DFT results

HSE06 gives IrAuSn4 (P4/mmm) a lowest zone-center optical phonon frequency (negative if imaginary) of 62.93 cm⁻¹. PBEsol predicts that SrCaY2Au4Zn4 (C2/m) (ε_biax = -2.4% in the (001) plane) has a lowest zone-center optical phonon frequency (negative if imaginary) of 43.50 cm⁻¹.